Calculated properties

CuFeO3 in R-3 by spin-polarised G₀W₀@r²SCAN (with PBEsol+U's spin-orbit coupling added) => CBM exchange splitting Δex (G₀W₀/r²SCAN + SOC) 0.69 eV, fundamental gap from one-shot GW on top of r2SCAN with SOC included 0.87 eV, energy of the lowest unoccupied d level above the conduction band minimum (G0W0 on r2SCAN, with SOC) 0.00 eV
FeZrNbO6 in P42nm by spin-polarised G₀W₀@r²SCAN (with PBEsol+U's spin-orbit coupling added) => CBM exchange splitting Δex (G₀W₀/r²SCAN + SOC) 0.00 eV, fundamental gap from one-shot GW on top of r2SCAN with SOC included 3.22 eV, energy of the lowest unoccupied d level above the conduction band minimum (G0W0 on r2SCAN, with SOC) 0.00 eV